DFT results

compound, case, theory, remark, "log10 of the proton hop rate (s⁻¹) to another O, lowest-barrier hop, charge state +1, 400 °C"
interstitial H in amorphous In-Ga-Zn-O with an In:Ga:Zn atomic ratio of 5:1:3, mean across sites, HSE06 + transition-state theory with r²SCAN prefactors, "a learned potential made the glass; not checked against measurements; leaves out hops that are too fast for the theory, which lowers the mean", 7.9